SrYIr4 (F-43m), La substituting for Sr, 1 in 4
functional: r2SCAN meta-GGA
cell parameter a: 7.618 angstrom
⟨d⟩ from the doped site to its 16 NNs: 3.193 angstrom
relative change in mean atomic volume: 0.184 %

L21 MnCu$_{2}$Al, (1 1 0) facet, 4.1 Å thin film
functional: HSE06 hybrid DFT
remark: doubtful: it includes the strain energy of another functional's geometry
surface formation energy: 1.3 J m-2

BaMgTe$_{2}$O$_{7}$ (Ama2, no. 40), Se-on-O substitution (SeO) (site 1 of 5), 1-in-28 replacement
functional: evGW0@r2SCAN
calculated width of the largest electronic gap close to E$_{F}$: 4.242 eV
calculated gap between the highest occupied and lowest unoccupied levels: 4.242 eV

CaCuBi (F-43m), (110) surface, 11.6 Å film
functional: SOGGA
remark: doubtful: it includes the strain energy of another functional's geometry
surface formation energy: 0.9 J m-2